Crystal	Case	Functional	Remark	log10 γ (reaction probability per gas-phase collision with the surface, no blocking by the layer, 300 °C)
MoOCl4(ads) → MoCl4(ads) + O(ads) on Mo(321) at an O precoverage of 10.8 nm⁻²	1.11 nm² cell	harmonic transition-state theory on rev-vdW-DF2	this method missed its lab check on clean surfaces' barriers; the layer rearranges into a higher form than its reference, and a lower one may exist; the barrier may be far too high, as the top wasn't joined to the reactant; no saddle, as the path falls straight to the products; may be too fast, as any rise to the separated fragments isn't counted	0.0